With r²SCAN on HSE06 geometries, we obtain for Zn replacing Ga in wurtzite GaN (charge 0, spin 1/2, about Cs symmetry, nucleus: Ga with 4 N at 1.92 to 1.96 Å, 3.28 Å from the atom with the most spin) a CQ(⁶⁹Ga) of -7.65 MHz and a site spin magnetisation (Voronoi-cell integration) of 0.000 electrons.
With PBEsol on HSE06 geometries, we obtain for Mg replacing Ga in β-Ga2O3 in No. 12 (charge +1, spin 1, on the Ga site with 6 O at a mean 2.00 Å, about C1 symmetry, nucleus: Ga with 4 O at 1.81 to 1.90 Å, 3.34 Å from the atom with the most spin) (remark: the sign means little, as η is near 1) a CQ(⁶⁹Ga) of -25.0 MHz.
Calculations on Li replacing Zn adjacent to a H interstitial defect in monoclinic InGaZnO4 in No. 10 (Ga and Zn ordered in rows, charge +1, spin 1/2, about C1 symmetry, nucleus: Ga with 5 O at 1.85 to 2.10 Å, 1.98 Å from the atom with the most spin) with HSE yield a CQ(⁶⁹Ga) of 23.8 MHz, an electric field gradient asymmetry parameter of 0.54, a site spin magnetisation (Voronoi-cell integration) of -0.010 electrons, an integrated s spin density inside the atomic PAW sphere of -0.004 electrons, a Np↑ − Np↓ in the atom's PAW sphere of -0.008 electrons and a d-projected spin magnetization within the atom's PAW sphere of -0.001 electrons.